## tetragonal MgVO2 in No. 141, substitutional Ca on the Mg site (Ca_{Mg}), 1/8 substitution
SOGGA11-X results
theoretical largest eigenvalue gap in the neighborhood of the Fermi level: 4.950 eV
theoretical energy of the lowest unoccupied state relative to the highest occupied state: 4.950 eV
net magnetic moment of the simulation cell (spin only): 0.000 Bohr magnetons
largest local spin magnetic moment μ_spin: 2.637 Bohr magnetons

## cubic Cr2Pt6B in No. 225, (111) facet, 13.8 Å thick
MACE-MPA-0 (machine-learned potential) results
surface energy σ: 1.4 J/m²

## monoclinic GaAl4P4Sb in No. 5
GW (G0W0 from r2SCAN) results
theoretical energy band gap: 1.5 eV

## tetragonal MgTi in No. 129, (101) facet, 8.2 Å thick
DFT (PBEsol) results
work function φ: 3.6 eV

## Mo4W2Si3 in C2
HSE06 hybrid DFT results
remark: doubtful: it includes the strain energy of another functional's geometry
ΔEf: 0.4 eV/atom

## monoclinic Mn2CoPtNi8 in No. 10, substitutional Al on the Ni site (Al_{Ni}) (site 2 of 5), 6.25% Al-doped
r2SCAN meta-GGA results
DOS near EF (about ±0.4 eV): 0.781 states/eV per atom
degree of spin polarisation around EF: -49.97 %
net magnetic moment of the simulation cell (spin only): 29.04 Bohr magnetons
largest local spin magnetic moment μ_spin: 3.647 Bohr magnetons

## La8As3PSe4 in R-3m
r2SCAN+D4+SOC results
DOS near EF (about ±0.4 eV): 0.421 states/eV per atom

## tetragonal YRh5SnP2 in No. 123, neutral P vacancy defect (Vac_{P}), 36-atom simulation cell
r2SCAN meta-GGA results
average nearest-neighbor outward relaxation at the defect site: -0.032 Å
maximum host-atom displacement: 0.111 Å

## monoclinic In5NP3As in No. 8, (010) facet, 8.1 Å thick
r2SCAN+D3(BJ) results
ionization energy: 5.4 eV

## C15 LaRh2 in Fd-3m, Fe substituting for Rh, 1 in 16
DFT (PBEsol) results
degree of spin polarisation around EF: -14.49 %
net magnetic moment of the simulation cell (spin only): 2.588 Bohr magnetons
largest local spin magnetic moment μ_spin: 2.538 Bohr magnetons

## orthorhombic Au2CuSn3 in No. 63, (010) facet, 11.2 Å thick
HSE06 hybrid DFT results
remark: doubtful: it includes the strain energy of another functional's geometry
surface energy σ: 0.7 J/m²

## monoclinic AlBrI2 in No. 8
PBEsol+D3 results
theoretical largest eigenvalue gap in the neighborhood of the Fermi level: 2.285 eV
theoretical energy of the lowest unoccupied state relative to the highest occupied state: 2.285 eV